Q: What does ωB97X-D3(BJ) give for gaseous WSF (name: fluorosulfidotungsten)?
A: The distance between W and S is 2.109 Å, the distance between W and F is 1.891 Å and the F–W–S angle is 147 degrees.

Task: estimate the ωB97X-D3(BJ) result for gaseous WS2⁻ (quartet, anion of: tungsten disulfide).
Answer: distance between the central W atom and a coordinating S atom 2.179 Å and S–W–S interatomic angle 139 degrees

Q: What does ωB97X-D3(BJ) give for gaseous WSCl (name: chlorosulfidotungsten)?
A: The distance between W and S is 2.102 Å, the distance between W and Cl is 2.284 Å and the Cl–W–S angle is 145 degrees.

Q: What does ωB97X-D3(BJ) give for gaseous WS (name: tungsten monosulfide) (remark: a ground state's spin is unsure)?
A: The distance between W and S is 2.052 Å.

Task: estimate the ωB97X-D3(BJ) result for gaseous WSF2⁻ (doublet, anion of: difluorosulfidotungsten).
Answer: distance between W and S 2.139 Å, distance between the central W atom and a coordinating F atom 1.905 Å, F–W–F interatomic angle 108 degrees and F–W–S angle 126 degrees